Calculated properties

B2GP-PLYP-D3(BJ)//ωB97X-D3(BJ) predicts that B(SiCl3)Cl⁺ formation from gas-phase B(SiCl3)Cl2 (e⁻ + B(SiCl3)Cl2 → B(SiCl3)Cl⁺ + Cl + 2e⁻) (remark: not checked against measurements) has a thermochemical threshold at 0 K of 12.25 eV.

ωB97M-V//ωB97X-D3(BJ) gives the gas-phase ion-pair formation e⁻ + Hdmamp → CH3C(CH2)(CH3)OH⁺ (rearranged) + NMe2⁻ + e⁻ (parent molecule: 1-dimethylamino-2-methyl-2-propanol) (remark: not checked against measurements) a thermochemical threshold at 0 K of 8.65 eV.

ωB97M-V//ωB97X-D3(BJ) predicts that the gas-phase ion-pair formation e⁻ + TaF3(OH) → TaF3⁺ + OH⁻ + e⁻ (remark: not checked against measurements) has a thermochemical threshold at 0 K of 11.23 eV.

B2GP-PLYP-D3(BJ)//ωB97X-D3(BJ) gives the gas-phase dissociative ionization e⁻ + AlHF → AlH⁺ + F + 2 e⁻ (remark: not checked against measurements) a thermochemical threshold at 0 K of 13.41 eV.

CCSD(T)//ωB97X-D3(BJ) gives the gas-phase dissociative electron attachment e⁻ + InMe(PH3) → InMe⁻ + PH3 (remark: not checked against measurements) a thermochemical threshold at 0 K of -0.03 eV.

CCSD(T)//ωB97X-D3(BJ) predicts that the gas-phase electron-impact dissociative ionization RhF(NH2) + e⁻ → F⁺ + Rh(NH2) + 2e⁻ (remark: not checked against measurements; a ground state's spin is unsure) has a thermochemical threshold at 0 K of 21.60 eV.

PBE0-D3(BJ)//ωB97X-D3(BJ) predicts that the gas-phase dissociative electron attachment e⁻ + SiH(NMe2) → Si(NMe2)⁻ + H (remark: not checked against measurements; a ground state's spin is unsure) has a thermochemical threshold at 0 K of 2.81 eV.

PBE0-D3(BJ)//ωB97X-D3(BJ) gives NbO⁻ formation by electron attachment to gas-phase NbOBr with loss of a neutral bromine atom (remark: not checked against measurements) a thermochemical threshold at 0 K of 2.88 eV.

CCSD(T)//ωB97X-D3(BJ) gives the gas-phase dissociative electron attachment e⁻ + ZrCpCl → ZrCl⁻ + Cp (remark: not checked against measurements) a thermochemical threshold at 0 K of 3.92 eV.

CCSD(T)//ωB97X-D3(BJ) gives the gas-phase dissociative electron attachment e⁻ + GeF3(OH) → GeF3 + OH⁻ (remark: not checked against measurements) a thermochemical threshold at 0 K of 2.79 eV.

r2SCAN-D4//ωB97X-D3(BJ) predicts that the gas-phase dissociative electron attachment e⁻ + B(SiMe3)Cl2 → BCl2 + SiMe3⁻ (remark: not checked against measurements) has a thermochemical threshold at 0 K of 2.83 eV.

B2GP-PLYP-D3(BJ)//ωB97X-D3(BJ) predicts that the gas-phase dissociative ionization e⁻ + In(CH2Ph)Cl2 → In(CH2Ph)Cl + Cl⁺ + 2 e⁻ (remark: not checked against measurements) has a thermochemical threshold at 0 K of 16.61 eV.

CCSD(T)//ωB97X-D3(BJ) predicts that the gas-phase DEA pathway of HfCl2(OH) with HfCl2⁻ as the ionic fragment and OH as the neutral fragment (remark: not checked against measurements) has a thermochemical threshold at 0 K of 4.31 eV.

ωB97M-V//ωB97X-D3(BJ) predicts that the gas-phase ion-pair formation e⁻ + Pd(CO)4 → Pd(CO)3⁻ + CO⁺ + e⁻ (remark: not checked against measurements) has a thermochemical threshold at 0 K of 13.98 eV.

PBE0-D3(BJ)//ωB97X-D3(BJ) gives the gas-phase dissociative electron attachment e⁻ + Te(iPr) → Te⁻ + iPr (remark: not checked against measurements; a structure keeps a stray imaginary mode) a thermochemical threshold at 0 K of 0.14 eV.

ωB97M-V//ωB97X-D3(BJ) predicts that the gas-phase dissociative ionization e⁻ + WH2Cl4 → WHCl4⁺ + H + 2 e⁻ (remark: not checked against measurements) has a thermochemical threshold at 0 K of 10.19 eV.